Y3Cu2Al (space group P4/mmm)
functional: OFR2
remark: doubtful: it includes the strain energy of another functional's geometry
formation energy: -0.3 eV/atom

Zr6FeZn (space group C2/m)
functional: PBEsol+DMFT
largest lasting moment of a d shell in the paramagnet: 0.897 μB
largest instantaneous moment of a d shell: 1.917 μB

Zr3Mn8Ga (space group P3m1), neutral V_Zr (next to 1 Ga, 12 Mn and 3 Zr), 36-atom host supercell
functional: HSE06
density of states within about 0.4 eV of the Fermi level: 0.494 states/eV per atom
spin polarisation near the Fermi level: -30.47 %

SrZn2 (space group P6/mmm), (11-20) surface, 11.1 Å film
functional: HSE06
remark: doubtful: it includes the strain energy of another functional's geometry
surface energy: 0.8 J/m2

TiMnAl2 (space group P4/mmm)
functional: r2SCAN
net magnetic moment: 1.0 μB/atom

Gd7O12 (space group R-3)
functional: N12
largest spin moment on one atom: 6.710 μB

Sr2Zn2Sb2O (space group P63/mmc), B substituting for Zn, 1 in 12
functional: r2SCAN+D3(BJ)
remark: doubtful
net spin moment of the cell: 0.307 μB
largest spin moment on one atom: 0.009 μB

FeMnAl2 (space group P4/mmm), Pt_Fe, 1 of 8 replaced
functional: r2SCAN
remark: doubtful: the cells may be in different spin or electronic states, so their differences needn't come from the stated change
lattice constant a: 2.916 Å
lattice constant c: 6.130 Å
mean distance from the doped site to its 8 nearest neighbours: 2.551 Å
change in volume per atom: 4.654 %

Y2PTe (space group R3m), La substituting for Y (3-fold site), 1 in 14
functional: HSE06
substitution energy: 0.1 eV

HgZn2S3 (space group Imm2), (100) surface, 3.9 Å film
functional: EV93
ionization energy: 5.6 eV

VMo2CrO6 (space group R3), Mn_Cr, 1 of 4 replaced
functional: r2SCAN
remark: doubtful
net spin moment of the cell: 3 μB
largest spin moment on one atom: 2.163 μB

discandium trisulfide (0 0 1) surface (space group Fddd), 5.5 Å thick film
functional: LDA
electron affinity: 4.1 eV

Pd6Cu2Ge (10-10) surface (space group P-62m), 18.8 Å thick film
functional: vdW-DF3-opt2
remark: doubtful: it includes the strain energy of another functional's geometry
surface energy: 1.7 J/m2

kesterite-type copper zinc tin sulphide, Si_Sn, 12.5% Si doping
functional: HSE06
lattice constant a: 5.437 Å
lattice constant c: 10.82 Å
mean distance from the doped site to its 4 nearest neighbours: 2.161 Å
change in volume per atom: -1.125 %

Y2Sc3InN6 (space group P2/m), neutral Sc-on-Y antisite, 24-atom cell, from the pure elements
functional: r2SCAN
formation energy: -0.5 eV

BaIrP (space group P213), Se_P, 1 of 8 replaced
functional: r2SCAN+SOC
density of states within about 0.4 eV of the Fermi level: 0.267 states/eV per atom